formula & symmetry & case & theory & remark & result & experiment \\
\hline
MnB$_2$ (manganese diboride) & P6/mmm & - & vdW-DF-cx & not the ground state & lowest q = 0 optical phonon frequency ν$_{opt}$ (minus sign if imaginary) 393.4 cm⁻¹ & - \\
Ta$_2$O$_5$ (tantalum pentoxide) & Pmmn & +1.5% biaxial strain in the (100) plane & DFT (PBE) & - & computed electronic band gap 2.49 eV & unstrained Ta2O5 (phase not stated): band gap 3.9 eV \\
Mn (manganese) & Fm$\bar{3}$m & started as fcc & rSCAN & - & total density of states (TDOS) at E$_F$ 1.340 states/eV per atom; average band velocity magnitude at E$_F$ 4.332 10⁵ m/s & - \\
Zn$_2$Mg$_3$O$_5$ & C2/m & +1.6% biaxial strain in the (001) plane & PBE+D4 & - & strain energy 4.421 meV/atom; avg. in-plane stress (+ = tension) 4.198 GPa & - \\
Zn$_3$CaO$_4$ & P3m1 & - & PBEsol+D3 & - & computed direct band gap 1.036 eV & - \\
AlGaCu$_2$O$_4$ & P2/m & - & HSE03 & - & computed direct band gap 2.786 eV & - \\
Cd$_3$SnSe$_2$Te$_2$ & P4mm & +2% biaxial strain in the (001) plane & rev-vdW-DF2 & - & N(E) within ~0.2 eV of E$_F$ 0.241 states/eV per atom; strain energy 6.604 meV/atom; avg. in-plane stress (+ = tension) 2.046 GPa & - \\
CdMgS$_2$ & P3m1 & +4.5% uniaxial strain along [11-20], other dimensions held & HSE06@PBE & - & computed electronic band gap 2.65 eV & - \\